Simulation summary

* Na1 O8 Pu1 Se1 W1 in No. 82: r2SCAN volume per atom 13.2 Å³ per atom